{"formula": "Rb3InO3", "sg": "C2/m", "xc": "r²SCAN shifted to the HSE06 gap", "lowest photon energy with direct absorption coefficient α_dir ≥ 1 μm⁻¹ [eV]": 3.54, "theoretical onset–gap separation (E_onset − E_gap) [eV]": 0.13, "lowest photon energy with direct absorption coefficient α_dir ≥ 10 μm⁻¹ [eV]": 4.16, "direct-transition absorption coefficient α(589 nm) [per μm]": 0.00, "ideal solar cell efficiency for a 0.5 μm thick absorber with direct absorption only [%]": 1.1}
{"formula": "SrIrIn₂", "sg": "Cmcm, #63", "xc": "r2SCAN", "Drude plasma frequency [eV]": 4.14, "√⟨v_F²⟩ [×10⁵ m/s]": 5.82, "bulk resistivity × electron mean free path [×10⁻¹⁶ Ω m²]": 17.6, "smallest intraband plasma frequency [eV]": 2.79, "ħω_p (max) [eV]": 4.75, "resistivity–mean free path product along the best axis [×10⁻¹⁶ Ω m²]": 13.3}
{"formula": "Hg₂Zn₂O₂(SeO₄)₂·H₂O", "sg": "Pbcm, #57", "xc": "HSE06", "theoretical min. direct gap [eV]": 3.50, "theoretical band-gap energy (incl. SOC) [eV]": 3.33, "theoretical minimum vertical band gap in the presence of SOC [eV]": 3.48}
{"formula": "C₂₀H₁₄Br₂O₂", "sg": "P-1, #2", "xc": "r²SCAN+rVV10 shifted to the HSE06 gap", "RI (long-wavelength limit)": 1.84, "ion-clamped dielectric constant": 3.40, "n(589 nm)": 1.91, "birefringence Δn at long wavelengths": 0.292, "optical anisotropy Δn (589 nm)": 0.329, "V-number": 17}
{"formula": "weberite manganese pyroantimonate", "xc": "r²SCAN+U", "net spin moment [μ_B/atom]": 0.00}
{"formula": "BaAgSbSe₃", "sg": "C2/c, #15", "xc": "r²SCAN+rVV10", "principal component of the electric field gradient at the barium site [×10²¹ V/m²]": -2.57, "asymmetry parameter of the electric field gradient at Ba": 0.91, "size of the Ba NMR quadrupolar coupling CQ [MHz]": 14.7, "highest ν_NQR(Ba) [MHz]": 8.30, "principal component of the electric field gradient at the antimony site [×10²¹ V/m²]": -22.4, "asymmetry parameter of the electric field gradient at Sb": 0.23}
{"formula": "La2Rh4GeP3", "sg": "P-4m2", "xc": "r2SCAN", "average volume per atom [Å^3/atom]": 17.3}
{"formula": "Ra2ZnP2", "sg": "Ibam", "xc": "HSE06", "theoretical energy band gap [eV]": 1.27}
{"formula": "LaNb₂Ga₄", "sg": "I4/mmm, #139", "xc": "r2SCAN", "ratio of absorption cross-section to particle volume for a small sphere suspended in water at wavelengths of 400 to 700 nm [μm²/μm³]": 11, "ratio of absorption cross-section to particle volume for a small sphere suspended in water at wavelengths of 700 to 1350 nm [μm²/μm³]": 5.6}
{"formula": "P₂Te₄O₁₃", "sg": "P2₁/c, #14", "xc": "r²SCAN+rVV10", "mean Bader effective charge QB of P [e]": 3.86, "mean Bader effective charge QB of Te [e]": 2.53, "mean Bader effective charge QB of O [e]": -1.37}
{"formula": "Ca₂IrAl₃", "sg": "R-3m, #166", "xc": "r2SCAN", "reflectance at 450 nm [%]": 48, "reflectance at 550 nm [%]": 55, "reflectance at 633 nm [%]": 65, "reflectance at 650 nm [%]": 64}
{"formula": "C₁₀H₁₀N₄O₆", "sg": "Fdd2, #43", "xc": "r²SCAN+rVV10", "electron effective mass mn* (density of states) [m₀]": 5.7, "conduction band effective density of states Nc at 300 K [cm⁻³]": 3.5e+20, "energy offset of the second conduction band from the first [eV]": 0.00, "hole density-of-states effective mass [m₀]": 23, "valence band effective density of states Nv at 300 K [cm⁻³]": 2.8e+21, "valence-band separation Ev1 − Ev2 [eV]": 0.00}
{"formula": "Sc4NCl5", "sg": "C2/m", "xc": "r2SCAN", "unscreened Drude plasma energy [eV]": 1.65, "minimum Drude plasma frequency over polarization directions [eV]": 0.23, "energy of the lowest-lying plasmon [eV]": 2.77, "optical transparency window width ΔE above the plasmon [eV]": 0.13, "fraction of incident sunlight absorbed by an opaque specimen [%]": 60, "luminous transmittance T_lum for a 10 nm thin film [%]": 49}
{"formula": "C₃₈H₃₈O₄", "sg": "P-1, #2", "xc": "r²SCAN+rVV10", "valence-band separation Ev1 − Ev2 [eV]": 0.07}
{"formula": "LaPt₂Si", "sg": "Cmcm, #63", "xc": "r2SCAN", "position of the reflectivity dip [nm]": 510, "dip reflectance [%]": 36}
{"formula": "MgZnTi2O6", "sg": "R3", "xc": "r2SCAN", "size of the Zn NMR quadrupolar coupling CQ [MHz]": 6.87, "highest ν_NQR(Zn) [MHz]": 2.06}
{"formula": "K₂Li₁₂Te₇", "sg": "P-3, #147", "xc": "r2SCAN", "E_hull [meV per atom]": 23, "cohesive energy of the solid [eV atom⁻¹]": 2.93, "calculated density [g/cc]": 3.48, "spin-orbit-corrected formation energy per atom [eV atom⁻¹]": -1.187}
{"formula": "V₂MoRu", "sg": "Fm-3m, #225", "xc": "r2SCAN", "imaginary part of the dielectric constant due to interband transitions at 3 eV": 33, "imaginary part of the dielectric constant due to interband transitions at 5 eV": 12}
{"formula": "Ba5Fe3F19", "sg": "I4/m", "xc": "HSE06", "maximum absolute local magnetic moment on Fe (atomic-sphere integration) [Bohr magnetons]": 4.10}
{"formula": "ZrTaS₄", "sg": "P2/m, #10", "xc": "r²SCAN+rVV10", "real part of the dielectric function at 633 nm": 9.2, "imaginary part of the dielectric function at 633 nm": 7.5}
{"formula": "Ag₂InGa₂", "sg": "C2/m, #12", "xc": "r2SCAN", "average volume per atom [Å^3/atom]": 20.4}
{"formula": "Y₂ZrInN", "sg": "P4/mmm, #123", "xc": "r2SCAN", "DOS at the Fermi level [per eV per atom]": 0.38}
{"formula": "Cs₂AgYF₆", "sg": "Fm-3m, #225", "xc": "r2SCAN", "valence-band separation Ev1 − Ev2 [eV]": 0.00}
{"formula": "RhPt₃Ge₄", "sg": "Pm, #6", "xc": "r2SCAN", "mean Bader atomic volume of rhodium [Å³]": 16.4, "mean Bader atomic volume of platinum [Å³]": 19.1, "mean Bader atomic volume of germanium [Å³]": 13.6}